Ra2SiO4 (space group C2/c, monoclinic)
functional: r²SCAN
remark: the crystal is unstable
−ΔE_rxn with H2O(s): 0.20 eV per molecule